orthorhombic O2Si (No. 20), (110) surface, 4.4 Å thick layer / PBEsol / electron affinity χ: 2.75 eV; vs measured: O2Si (amorphous): electron affinity 0.9 eV (298 K)
scheelite-type GeO4Th, (001) surface, 14.3 Å thick layer / LDA / electron affinity χ: 3.29 eV
tetragonal ordered Ge0.5Si0.5O2 (No. 113), (100) surface, 4.3 Å thick layer / PBE0@PBE / electron affinity χ: 4.62 eV
trigonal ordered Ga0.5Al0.5As (No. 156), (11-20) surface, 8.0 Å thick layer / r²SCAN+D4 / electron affinity χ: 3.80 eV
ordered BiSbSe0.5Te2.5, freestanding sheet / RPBE (remark: doubtful) / electron affinity χ: 4.06 eV
beta-O3Sb2, (001) surface, 10.8 Å thick layer / PBEsol / electron affinity χ: 3.47 eV
beta-Mn2O7V2 (No. 12), (010) surface, 8.5 Å thick layer / r²SCAN / electron affinity χ: 4.41 eV; vs measured: Mn2O7V2 (phase not stated): electron affinity 3.9 eV (film, n-type, undoped, UPS and optical gap)
rhombohedral aluminum oxide Al2O3 (No. 148), (11-20) surface, 9.6 Å thick layer / PBE0@PBE / electron affinity χ: 2.83 eV; vs measured: Al2O3 (phase not stated): electron affinity 1.35 eV
trigonal HSi (No. 164), freestanding sheet, 5L / LDA / electron affinity χ: 3.34 eV
orthorhombic CCsNS (No. 62), (100) surface, 8.2 Å thick layer / r²SCAN / electron affinity χ: 0.91 eV
ordered GaSe0.5S0.5, neutral S antisite on the Se site in a sheet, simulation box of 48 atoms / LDA / electron affinity χ: 4.07 eV
SeTeW, freestanding sheet / r²SCAN (remark: doubtful) / electron affinity χ: 4.08 eV
litharge (OPb), freestanding sheet, 4L / HSE06@PBE / electron affinity χ: 2.48 eV
monoclinic magnesium calcium chloride MgCaCl4 (No. 10), freestanding sheet, 2L / HSE06@PBE / electron affinity χ: 2.23 eV
CuPt-ordered In0.5Ga0.5Sb (No. 160), (11-20) surface, 4.5 Å thick layer / PBEsol / electron affinity χ: 3.85 eV
monoclinic ZrO2 (P21/c), (001) surface, 10.4 Å film / r²SCAN / electron affinity χ: 3.31 eV; vs measured: ZrO2 (phase not stated): electron affinity 2.4 eV
orthorhombic AlBN2 (No. 31), (010) surface, 10.1 Å thick layer / RPBE / electron affinity χ: 4.53 eV
rhombohedral ordered Ga0.25In0.75As (No. 160), (11-20) surface, 10.8 Å thick layer / r²SCAN / electron affinity χ: 4.19 eV
monoclinic ordered Sc0.6Al0.4N (No. 12), (100) surface, 13.2 Å thick layer / r²SCAN / electron affinity χ: 2.90 eV
fergusonite O4TaY (No. 15), (010) surface, 5.5 Å thick layer / revTPSS / electron affinity χ: 2.80 eV
monoclinic Al2As3B2Sb (No. 8), (010) surface, 3.7 Å thick layer / PBEsol / electron affinity χ: 4.02 eV
ScGaMgO4 (R3m), (11-20) surface, 6.7 Å film / PBEsol / electron affinity χ: 2.68 eV
rhombohedral yttrium aluminum oxide YAlO3 (No. 167), (11-20) surface, 10.6 Å thick layer / PBE / electron affinity χ: 2.46 eV
δ-GaSe, freestanding sheet, 4L / PBE+D3(BJ) / electron affinity χ: 4.11 eV; vs measured: GaSe (phase not stated): electron affinity 3.35 eV
cubic Br6Rb2Sn, (111) surface, 12.7 Å thick layer / PBEsol / electron affinity χ: 4.87 eV
orthorhombic tin hafnium oxide SnHfO4 (No. 65), (100) surface, 10.2 Å thick layer / LAK / electron affinity χ: 5.80 eV
rhombohedral As3In4N (No. 160), (11-20) surface, 8.1 Å thick layer / r²SCAN / electron affinity χ: 4.37 eV
CuPt-ordered In0.5Al0.5P (No. 160), (11-20) surface, 10.1 Å thick layer / PBE / electron affinity χ: 4.30 eV
monoclinic SSeSn (No. 12), freestanding sheet, thickness 1 layer / HSE06 / electron affinity χ: 5.14 eV
GaNbO4 (C2/m), (110) surface, 10.8 Å film / PBE / electron affinity χ: 3.89 eV
ilmenite-type LiO3Ta, (11-20) surface, 10.5 Å thick layer / AM05 / electron affinity χ: 2.82 eV
rhombohedral C3GeSi3Sn (No. 160), (11-20) surface, 6.7 Å thick layer / r²SCAN / electron affinity χ: 4.31 eV